First-principles data

[r2SCAN-L] monoclinic Ba2SiO4 in P2_1/m, -3.6% equibiaxial strain in (100), other strain components zero (remark: doubtful): directional harmonic mean hole mass ⟨1/m_h*⟩⁻¹ = 4.620 mₑ
[MS2] orthorhombic NbGaO4 in Pnc2 (remark: doubtful): directional harmonic mean hole mass ⟨1/m_h*⟩⁻¹ = 2.135 mₑ